Calculations on a (110)-oriented MnMoSc2 surface (P4mm, no. 99) (slab thickness = 6.4 Å) with r2SCAN+rVV10 yield a work function of 3.64 eV. With optPBE-vdW, we obtain for a (100)-oriented Sn6AuNi surface (C2/m, no. 12) (slab thickness = 9.4 Å) a work function of 4.30 eV. Calculations on a (110)-oriented NbTi2CN2 surface (I4/mmm, no. 139) (slab thickness = 8.6 Å) with DFT (LDA) yield a work function of 3.42 eV. With DFT-r2SCAN, we obtain for a (110)-oriented MoTa2N3 surface (Pmc21, no. 26) (slab thickness = 8.2 Å) a work function of 3.78 eV. Calculations on a (110)-oriented HfTiCN surface (P4/mmm, no. 123) (slab thickness = 6.6 Å) with DFT-PBEsol yield a work function of 3.16 eV. Calculations on a (110)-oriented MoV surface (Fd-3m, no. 227) (slab thickness = 8.6 Å) with v2-sregTM yield a work function of 4.73 eV. With DFT-PBEsol, we obtain for the (10-10) surface of HfNi3Ge2 (P63/mmc) (3.5 Å film) a work function of 4.58 eV. With DFT-r2SCAN, we obtain for the (11-20) surface of PtCoGe (P3m1) (6.1 Å film) a work function of 4.83 eV. With DFT-PBEsol, we obtain for a thin film exposing the (110) face of CuK2O2 (film thickness ~11 Å, plane indexed on the ordered lattice) a work function of 3.67 eV. Calculations on a (001)-oriented Zr2Sc2N3 surface (C2/m, no. 12) (slab thickness = 5.4 Å) with r2SCAN+SOC yield a work function of 3.43 eV. With AM05, we obtain for a (010)-oriented Al4CuPdY2 surface (Amm2, no. 38) (slab thickness = 10.6 Å) a work function of 3.60 eV. Calculations on a (110)-oriented AlGa2Sr surface (Pnma, no. 62) (slab thickness = 9.1 Å) with HISS yield a work function of 3.52 eV.